Simulation summary

Formula & Symmetry & System & Method & Remark & Result \\
\hline
diamond (carbon) & - & point defect Gd_C & G₀W₀@r2SCAN + r2SCAN relaxation energies & not converged with the cell's size; an unsure finite-size correction; the host's gap may be too narrow; not checked against measurements; 4f levels left out & ε(2+/1+) − E_v 0.68 eV \\
α-alumina & - & point defect As_Al, charge-state-specific ground-state geometry & HSE & not checked against measurements & ε(0/1-) − E_v 6.08 eV; pressure dependence of the (0/-1) level above E_V, d(E_T − E_V)/dP 22 meV/GPa; ∂(E_CBM − ε(0/-1))/∂P 29 meV/GPa \\
C-type yttrium oxide & - & point defect F_O, charge-state-specific ground-state geometry & r²SCAN & not checked against measurements & ε(1+/1-) − E_v 4.31 eV; pressure dependence of the (+1/-1) level above E_V, d(E_T − E_V)/dP 16 meV/GPa; ∂(E_CBM − ε(+1/-1))/∂P 11 meV/GPa \\
sinoite (disilicon dinitride oxide) & - & point defect F_N & r2SCAN with HSE06 band edges & a charge may not be stable; the host's gap may be too narrow; the carriers probably lie mostly on the host's atoms & ε(0/1-) − E_v 4.54 eV; E_c − ε(0/1-) 2.07 eV; ε(1-/2-) − E_v 4.75 eV; E_c − ε(1-/2-) 1.86 eV \\
zinc-blende gallium phosphide & F-43m & point defect Cl_P, charge-state-specific ground-state geometry & HSE & not checked against measurements & ε(2+/0) − E_v 1.55 eV; pressure dependence of the (+2/0) level above E_V, d(E_T − E_V)/dP -26 meV/GPa; ∂(E_CBM − ε(+2/0))/∂P 5 meV/GPa \\
beta-silicon nitride & P63/m & point defect P_N, N site surrounded by 3 Si atoms averaging 1.74 Å away, m_tot(q = 0) = 0 μB, m_tot(q = -1) = 1 μB & DD-r2SCAN & one charge is never the lowest (negative U) & ε(0/1-) − E_v 5.82 eV; E_c − ε(0/1-) 1.13 eV \\
silicon-I & - & point defect Ge_i, total magnetization (μB): 1 for q = +1, 0 for q = 0, metastable minimum for q = 0 & HSE & one charge is never the lowest (negative U) & ε(1+/0) − E_v 0.86 eV; E_c − ε(1+/0) 0.28 eV \\
γ-InSe & R3m & Ge on Se's site, on the 3a site with 3 In neighbours at a mean 2.65 Å & HSE & - & ε(0/1-) − E_v 0.65 eV; E_c − ε(0/1-) 0.50 eV \\